Formula & Symmetry & System & Theory & Remark & Result \\
\hline
(2×1)-reconstructed Si(100) surface with each dimer atom capped by one H & - & O atom (in C5H13AlO; bonded to C and Al, and to Si of the surface) of reacted AlMe2(OiPr) (inserted into a surface Si-Si bond), coverage = 0.85/nm2 & r²SCAN on r²SCAN+rVV10 geometries & other products may be lower & Q_Bader of O (ground state) -1.46 e; atoms-in-molecules (AIM) charge on O with the core vacancy present and its charge counted -0.88 e; ΔN_Bader of the adsorbate (core-hole state minus ground state, overestimates charge transfer) 0.21 \\
C & Fd-3m & O on C's site, in its lowest form at each charge & r²SCAN & - & relaxation volume ΔV_rel of the +1 charge state, Fermi energy at the valence band edge 2.9 Å³; trace of the relaxation volume tensor for q = +1, E_F at the CBM 3.7 Å³; change in formation energy per unit tensile biaxial strain in the (001) plane for charge state +1 with the Fermi level at the valence band maximum -143 meV/%; strain derivative of the defect formation energy for uniaxial stress along [110] (tensile strain positive), charge state +1, E_F at the VBM, minimum over defect orientations -143 meV/%; maximum strain derivative of the defect formation energy over orientations, uniaxial tension along [110], charge state +1, Fermi level at the VBM 2 meV/% \\
amorphous In-Ga-Zn oxide (In:Ga:Zn = 1:3:2) & - & O atom (bonded to 1 In and 3 Zn; 3.07 Å from the defect) at an O vacancy holding one H (charge -1; as H on metal; the missing O was bonded to 2 Ga and 1 Zn; nearest metals Zn at 1.9 Å, Ga at 2.0 Å, Ga at 2.7 Å, Ga at 3.2 Å and In at 3.4 Å) & r²SCAN & such values missed their lab check; a learned potential made the glass; metals trap two of the electrons, and in HSE06 such forms are almost never as stable as charge +1 & NQCC C_Q for ¹⁷O 2.00 MHz; asymmetry parameter of the nuclear quadrupole interaction 0.48 \\
180° polarization domain wall on the (010) plane of orthorhombic HfO2 (space group No. 29, Pca2_1) & - & Pbca-type wall configuration (polar layers in register, tetragonal pattern reversed) at a biaxial strain of +2% across the polar axis & r²SCAN+rVV10 & not checked against measurements & calculated band gap (of a single domain, on the supercell's k-mesh) 5.0 eV; calculated band gap (with the walls, on the supercell's k-mesh) 4.8 eV; valence band maximum referenced to the monodomain VBM 0.00 eV; conduction-band edge shift relative to a single domain -0.15 eV \\